First-principles data

Ga4 S1 Se3 (P3m1)
functional: PBE+D3(BJ)
remark: doubtful
density: 4.806 g/cm³
lattice constant c: 15.73 Å

Ca1 Hf1 Hg3 Pd7 (Pm)
functional: DFT (PBEsol)
density: 11.79 g/cm³
mean distance to the nearest neighbour: 2.673 Å
lattice constant a: 5.290 Å
lattice constant b: 4.403 Å
lattice constant c: 9.520 Å
β of the conventional cell: 96.06 °